orthorhombic CuAu7 [#69] by PET-OMat-S (machine-learned potential) → formation energy -0.01 eV/atom
Cd2Pb2S2SeTe [Amm2] by PBEsol → formation energy -0.38 eV/atom
monoclinic CoGeF4 [#15], at 3 gigapascals by r2SCAN+rVV10 → volume 12.2 Å³/atom
cubic WCrPb2O6 [#225], [110] axis strained uniaxially by +1.6% by CHGNet 0.3.0 (machine-learned potential) → volume 13.1 Å³/atom
Rh2O3(II)-type gallium oxide by r2SCAN → density 6.586 g/cm³, mean distance to the nearest neighbour 1.941 Å, lattice constant a 7.363 Å, lattice constant b 5.011 Å, lattice constant c 5.124 Å, mean distance from the Ga site to its 6 nearest neighbours 2.012 Å [experiment: Ga2O3 (α, R-3c): density = 6.44 g/cm³ (X-ray density)]
rhombohedral Sn2Pb2MgTe5 [#160] by revTPSS → electron effective mass 0.19 m_e
tetragonal carbon diselenide (CSe2) [#136], at 3 gigapascals by rVV10 → electron effective mass 0.58 m_e
10H-zinc sulfide, [11-20]–[1-100] shear strain: +2.25% by HSE06 → calculated smallest direct gap 3.359 eV [experiment: unstrained ZnS (β, F-43m): band gap = 3.6 eV (0 K)]
tetragonal GaZn3In4Zr8 [#139] by vdW-DF2 → density of states within about 0.4 eV of the Fermi level 0.729 states/eV per atom
monoclinic In2Ba3As2P2 [#8], -0.75% equibiaxial strain in (001) by r2SCAN → volume 30.6 Å³/atom
orthorhombic Pd3Ni4Co [#65] by HSE06 → formation energy -0.25 eV/atom
tetragonal HgCdTe2 [#123] by r2SCAN → calculated band gap 0.00 eV
trigonal RhCaO6Br [#149], -1.2% equibiaxial strain in (0001) by r2SCAN → energy relative to the unstrained cell 3.950 meV/atom, mean in-plane stress, positive in tension -4.035 GPa
tetragonal GaAlCo2Ta8 [#89], -2% equibiaxial strain in (001) by PET-OMat-S (machine-learned potential) → energy relative to the unstrained cell 14.49 meV/atom, mean in-plane stress, positive in tension -7.353 GPa
rhombohedral Sn4ZnCo2 [#166] by PET-OMat-S (machine-learned potential) → shear modulus (Hill average) 32.65 GPa, Young's modulus (Hill average) 86.74 GPa, elastic constant C11 125.7 GPa, elastic constant C12 61.87 GPa, elastic constant C13 58.80 GPa, elastic constant C33 148.7 GPa
cubic RuTi3 [#225] by PBEsol → density of states within about 0.2 eV of the Fermi level 1.771 states/eV per atom, mean Fermi velocity 3.099 10⁵ m/s, largest spin moment on one atom 0.000 μB, spin polarisation near the Fermi level -11.23 %
tetragonal NiPt6Fe [#123], -1% equibiaxial strain in (001) by SCAN+rVV10 → density of states within about 0.2 eV of the Fermi level 0.797 states/eV per atom, largest spin moment on one atom 3.485 μB
corundum-type V2O3 [R-3c] by OFR2 → density of states within about 0.2 eV of the Fermi level 0.658 states/eV per atom, spin polarisation near the Fermi level 98.86 %, largest spin moment on one atom 1.871 μB [experiment: ordered moment = 1.2 μB (for V)]
calcium carbide-II, cell parameters taken from EuC2 by r2SCAN → shear modulus (Hill average) 11.43 GPa, Young's modulus (Hill average) 31.50 GPa, Poisson's ratio (Hill average) 0.378, longitudinal speed of sound in a polycrystal 5.276 km/s, transverse speed of sound in a polycrystal 2.337 km/s
monoclinic TaBiBa2O6 by MS2 (remark: doubtful) → hole mass (harmonic mean over directions) 0.399 m_e
trigonal WHf2Se3Te3 [#156] by rev-vdW-DF2 → volume 25.5 Å³/atom
CoFe5 [Amm2] by PBEsol (remark: doubtful) → density of states within about 0.2 eV of the Fermi level 1.161 states/eV per atom, spin polarisation near the Fermi level 3.19 %, largest spin moment on one atom 0.837 μB
rhombohedral In3LuSr2O8 [#166] by r2SCAN → volume 15.4 Å³/atom
MnBO3 [R-3c] by PET-OMat-S (machine-learned potential) → volume 9.4 Å³/atom
orthorhombic Ti5ZrS8 [#65], [001] axis strained uniaxially by -1.5% by r2SCAN → lattice constant a 7.062 Å, lattice constant b 9.750 Å, lattice constant c 6.931 Å, density 4.085 g/cm³, mean distance to the nearest neighbour 2.450 Å, shortest distance from Ti to its first shell of neighbours 2.422 Å
tetragonal Ag2SrS2 [#141] by LAK → hole mass (harmonic mean over directions) 0.572 m_e
CsMg4SbAs2 [P4/mmm] by HSE06 → elastic constant C33 37.80 GPa, elastic constant C44 6.87 GPa, Poisson's ratio (Hill average) 0.259, longitudinal speed of sound in a polycrystal 3.574 km/s, transverse speed of sound in a polycrystal 2.037 km/s, elastic Debye temperature 219.5 K
trigonal Ga2Fe2O5 [#164] by r2SCAN+rVV10 → volume 10.8 Å³/atom
cubic cesium hexafluorostannate (Cs2SnF6) [#225] by r2SCAN → formation energy -3.00 eV/atom
orthorhombic Pb2Zn2SSe2Te [#38] by B1WC → calculated smallest direct gap 1.779 eV, median energy of the optical transitions 4.482 eV
tetragonal PtPdLa2Ge2N2 [#115], [110] axis strained uniaxially by -0.8% by PET-OMat-S (machine-learned potential) → volume 17.8 Å³/atom
rhombohedral GaAl [#166], -1% equibiaxial strain in (0001) by AM05 (remark: doubtful: the k-mesh, or the interpolation on it, may be too coarse) → volume 16.4 Å³/atom